Simulation summary

Task: estimate the DD-PBE0 on HSE06 geometries result for the (Ti_Si–Oᵢ) defect complex in 4H-SiC (4H polytype, charge -1, spin 1/2, on the quasi-cubic site of Si, about Cs symmetry, nucleus: Si with 4 C at 1.87 to 1.89 Å, 5.21 Å from the atom with the most spin) (remark: this charge is never the stable one; sensitive to the k-mesh; rough, as it's sensitive to the k-mesh; the isotropic part lacks core polarization).
Answer: isotropic hyperfine constant a(²⁹Si) -13.5 MHz and silicon-29 dipolar hyperfine coupling constant (A∥ − A_iso)/2 -0.68 MHz

Q: What does DD-PBE0 on HSE06 geometries give for Ga on Si's site next to Ga on Si's site in zinc-blende SiGe (F-43m) (an ordered alloy, charge -1, spin 1/2, about C2v symmetry, nucleus: Si with 4 Ge at 2.40 Å, 6.05 Å from the atom with the most spin, mean of 2 alike) (remark: the cell is far too small for this state; the isotropic part lacks core polarization)?
A: The isotropic hyperfine constant a(²⁹Si) is -3.87 MHz and the silicon-29 dipolar hyperfine coupling constant (A∥ − A_iso)/2 is -3.09 MHz.